Formula & Symmetry & Case & Method & Remark & Result \\
\hline
AgGaSeS (110) surface & Cc, #9 & outermost layer Ag, subsurface Se, from the bulk band edges & r2SCAN & - & ionization energy 5.7 eV \\
two-layer pseudowollastonite (CaSiO$_{3}$) & - & calcium–silicon anti-site defect pair, charge: 0 & r2SCAN & ends as another defect, in which an exchanged atom lies far from the site that it was given & formation energy of a pair of neighbouring anti-site defects 4.66 eV \\
InP0.244Sb0.756 & F-43m & random alloy & r2SCAN+rVV10 & - & alloy mixing energy E$_{mix}$ 25.5 meV/atom; regular-solution coefficient of the mixing energy 0.276 eV per shared site; density 5.53 g/cm³; departure of the cell volume from Vegard's law (positive if larger) -0.3 % \\
PbZrO3 & Pbam & (010) surface, ending in 2 O over O, from the bulk band edges & r2SCAN & - & ionization energy 5.5 eV \\
La2Mg16Ag & R3m & neutral La vacancy, site 3a at 0 0 0.34, La-rich & r2SCAN & - & unrelaxed E$_{form}$ 3.05 eV; total magnetic moment change ΔM 0.0 Bohr magnetons \\
diamond-cubic Ge & - & B–vacancy pair & r2SCAN & - & binding energy E$_{b}$ for ($\mathrm{B_{Ge}}$–$\mathrm{V_{Ge}}$)[-] formed from $\mathrm{B_{Ge}}$[-] + $\mathrm{V_{Ge}}$[0] (positive means attraction) -0.18 eV; binding energy E$_{b}$ for ($\mathrm{B_{Ge}}$–$\mathrm{V_{Ge}}$)[2-] formed from $\mathrm{B_{Ge}}$[-] + $\mathrm{V_{Ge}}$[-] (positive means attraction) -0.33 eV; binding energy E$_{b}$ for ($\mathrm{B_{Ge}}$–$\mathrm{V_{Ge}}$)[3-] formed from $\mathrm{B_{Ge}}$[-] + $\mathrm{V_{Ge}}$[2-] (positive means attraction) -0.57 eV \\
CsNdTe2 & R-3m & (10-14) surface, ending in Te over CsNd & r2SCAN+rVV10 & 4f levels left out & calculated band gap at the surface 1.50 eV \\
BaPtZnSn$_{2}$ (001) surface & P4/nmm, #129 & outermost layer half a layer of Ba, subsurface Sn & r2SCAN & - & vacuum work function 2.5 eV \\
Ba2CaPd3O6 & Fmmm & Ca on Ba's site, site 8f at 0.25 0.25 0.25, in the growth that favours it most & r2SCAN with HSE06 band edges & further charges may be stable & formation energy (E$_{F}$ = E$_{g}$/2) 1.01 eV \\
Na$_{2}$UO$_{2}$(BO$_{3}$) & Cmcm, #63 & (001) slab, outermost layer half a layer of Na, subsurface O & r2SCAN+U & - & magnetic moment within the atomic spheres of the uppermost U atoms 0.76 Bohr magnetons \\
kappa-phase Zr$_{9}$Mo$_{4}$Ni & - & - & r2SCAN & - & shortest Zr–Ni bond length 2.61 Å; d$_{NN}$(Mo–Mo) 2.69 Å; shortest Zr–Mo bond length 2.93 Å \\
ZrMo$_{2}$O$_{8}$ & C2/m, #12 & Zr-on-Mo antisite & r2SCAN+rVV10 with HSE06 band edges & further charges may be stable & number of unpaired electrons in the +4 charge state 2; number of unpaired electrons in the +3 charge state 1; number of unpaired electrons in the +2 charge state 0.00; number of unpaired electrons in the +1 charge state 1; number of unpaired electrons in the -2 charge state 0.00 \\
Al$_{4}$Sb$_{3}$As & P$\bar{4}$3m, #215 & Sb-on-Al antisite & r2SCAN+rVV10 with HSE06 band edges & further charges may be stable & ε(2+/+) − E$_{v}$ 0.43 eV; E$_{c}$ − ε(2+/+) 0.99 eV; ε(+/0) − E$_{v}$ 0.86 eV; donor ionization energy (+/0) 0.56 eV \\
SrCu$_{4}$S$_{3}$ (001) surface & Cmcm, #63 & outermost layer Cu, subsurface S, from the bulk band edges & r2SCAN & - & ionization energy 5.1 eV \\
CaNi2O3(O2) & Pmmn & (021) surface, ending in 2 O over O & r2SCAN & - & E$_{surf}$ 0.7 J/m² \\
chalcopyrite AgGaSe2 & I-42d & Mg on Ga's site & r2SCAN+rVV10 with HSE06 band edges & - & acceptor ionization energy (0/-) 0.05 eV; E$_{c}$ − ε(0/-) 1.39 eV \\